crystal, case, method, remark, reactive adsorption energy from the gas (negative if exothermic) [eV]
"Si2H6 on Si(100)-(2×1) where every dimer carries one OH on one atom and one H on the other, the OH always on the same side of the row", "coverage 0.85 per nm², reacted: split into SiH3 (on Si) and SiOH4 (with OH from the surface, unbound), 1 Si-Si bond opened", RPBE-D3//r²SCAN+rVV10, not checked against measurements; other products may be lower, -0.73
"MoCl5(ads) on dehydrated amorphous SiO2, 1.4 free OH per 100 Å², strained Si exposed", "coverage 0.69 per nm², reacted: split into MoCl4 (on O) and Cl (on Si), 1 Mo-Cl bond opened", RPBE-D3//r²SCAN+rVV10, "the same calculation in r2SCAN+rVV10 missed its lab check; one small patch, and a learned potential made the glass; the surface is metastable, as it has a lower form; other products may be lower", -2.88